Calculated properties

Task: estimate the DFT-PBEsol result for Zn at the Mg position (next to 3 Mg, 1 Pd and 3 Rh) in Mg6Rh2Pd (P-3m1) (1 of 24 replaced).
Answer: density of states N(E) averaged over approximately EF ± 0.4 eV 0.340 states/eV per atom

Task: estimate the DFT (LDA) result for Pb at the Sn position in Nb6FeSn (Pm-3) (1 of 4 replaced).
Answer: density of states N(E) averaged over approximately EF ± 0.4 eV 1.100 states/eV per atom, DOS spin polarization near EF 0.79 %, total spin magnetic moment of the cell 0.147 Bohr magnetons and maximum local spin moment 0.057 Bohr magnetons

Task: estimate the DFT-PBEsol result for Re substituting for Ta in TaMoN (P4/nmm) (1 in 8).
Answer: density of states N(E) averaged over approximately EF ± 0.4 eV 0.330 states/eV per atom

Task: estimate the DFT-HSE06 result for Ni at the Pt position in RuPt (P4/nmm) (1 of 16 replaced).
Answer: density of states N(E) averaged over approximately EF ± 0.4 eV 0.658 states/eV per atom